Computed values

Calculations on SrB4O6F2 (P-1) with DFT (r2SCAN) yield a B0 of 27 GPa.
With hybrid DFT (HSE06), we obtain for Ba13Nb14O42 (P-1, no. 2) a maximum local moment m_max of 0.17 Bohr magnetons and a saturation magnetisation μ_0M_s of 0.05 T.
Calculations on SrAl2Se4 (C2/c) with DFT (r2SCAN) yield an enthalpy of formation of -1.4 eV atom⁻¹.
Calculations on Fe5(PO4)4 (P-1) with r2SCAN+U yield an enthalpy of formation of -2.2 eV atom⁻¹.
With r2SCAN+rVV10, we obtain for C6H6O8N4 (P21/c, no. 14) a ρ of 1.92 g cm⁻³, a formation energy ΔEcp relative to the most competing phases of 526 meV/atom and a cohesive energy per atom of 4.61 eV atom⁻¹.
Calculations on SrCuTeF (P4/nmm, no. 129) with DFT (r2SCAN) yield an enthalpy of formation of -2.1 eV atom⁻¹.
With DFT (r2SCAN), we obtain for Li8MnO6 (R-3) an enthalpy of formation of -2.1 eV atom⁻¹.
Calculations on NiAsO3 (P21/c, no. 14) with r2SCAN+U yield a shear modulus of 38 GPa and a Young's modulus of elasticity of 101 GPa.